According to DFT-r2SCAN, a (1 0 0) slab of cubic ordered Ga0.25Al0.75As (space group P-43m) has a γ_surf of 1.22 J m-2.

At the r²SCAN+rVV10 level, monoclinic SnO(SeO4) (space group C2/c) shows an electron effective mass of 0.46 m_e.

At the r²SCAN disordered spins level, orthorhombic ZrMnGe (space group Pnma) (transition: Néel) shows a Néel temperature in the mean-field approximation from disordered local moments of 1062 K.

At the DD-r²SCANH with spin-orbit coupling level, triclinic Ba7Sr6Hg(O2)14 (space group P-1) shows a calculated band gap of 4.64 eV.

According to an optimally tuned hybrid (PBE-based, with a spin-orbit correction), kyanite-type Al2GeO5 has a calculated optimally tuned hybrid-functional separation between the lowest direct gap and the fundamental gap of 0.06 eV.

According to DFT-r2SCAN, the (0001) surface of Sc2Mg7 (space group R3m) has a γ_surf of 0.86 J m-2.

According to r²SCAN+rVV10, tetragonal Mo2O3(AsO4)2 (space group P4/n) has a D_calc of 3.91 g/cc, an energy relative to the most stable decomposition products of 110 meV per atom and a cohesive energy of 4.89 eV/atom.

According to r²SCAN, from the optical spectrum, BiTe (space group R-3m) (wavelength: 633, thickness: 10) has a plasma frequency of the Drude term of 1.04 eV.

According to r²SCAN+rVV10, monoclinic Cd3(SH)S2Cl (space group Pm) has a ΔHf of -0.77 eV/atom.

According to DFT-r2SCAN, orthorhombic Co2Rh (space group Cmcm) has a magnetization M of 1.59 μB/atom.

At the MS2 level, cubic Ba4Ag3Si20 (space group Pm-3n) shows a D_calc of 4.18 g/cc and a Fermi-level density of states of 0.38 per eV per atom.

At the r²SCAN (on a learned potential's structures, which DFT didn't relax again where its forces were small, with any size correction from that potential's own relaxations) level, BaTcO3 (space group Pm-3m) shows a copper interstitial migration energy along the most favorable pathway of 1.04 eV.

At the DFT-r2SCAN level, a (1 1 6) slab of tetragonal SrAl2Ge2 (space group I4/mmm) shows a γ_surf of 0.65 J m-2.

At the r²SCAN+rVV10 level, a (1 0 3) slab of tetragonal Li4CuGa2SbS8 (space group P-42m) (remark: may be polar) shows a γ_surf of 0.66 J m-2.

At the DFT-HSE06 level, trigonal ordered Sc0.1Al0.9N (space group P3m1) shows a calculated band gap of 4.24 eV.

At the DFT-r2SCAN level, orthorhombic BaAl2 (space group Imma) shows a D_calc of 3.89 g/cc, a cohesive energy of 3.36 eV/atom and a Fermi-level density of states of 0.112 per eV per atom.